Simulation summary

We ran r²SCAN on O migration by the interstitial mechanism in TiC (Fm-3m) (rock-salt) and found that its migration barrier (in all three dimensions) is 4.33 eV.
When Pt_i migration in ordered zinc-blende In0.5Ga0.5As (1+ charge state, unpaired electrons: 1) is calculated with r²SCAN (remark: The search reached its limit of time before it had tried every likely hop, so a lower path is likelier than usual), the migration barrier (at least along [1 -1 0]) is 0.74 eV.